DFT results

When the initial uptake of Mo(CO)6 with no inhibitor on bare Mo(110) versus 4H-SiC(0001), with one H on each top Si atom (precursor pressure of 10 Pa) is calculated with transition-state theory on optB88-vdW//r2SCAN+rVV10 (no better than guessing on published processes) (remark: r2SCAN+rVV10 missed its lab check on sticking probabilities; first steps on ideal surfaces, not a film's selectivity; this approach missed its lab check on selectivity; uptake on H-terminated SiC may be too low; uptake on Mo(110) may be too high), the log10 of the uptake rate on Mo(110) over that on H-terminated SiC (150 °C) is 16.7, the log10 of the uptake rate on Mo(110) over that on H-terminated SiC (250 °C) is 14.0 and the log10 of the uptake rate on Mo(110) over that on H-terminated SiC (350 °C) is 12.1.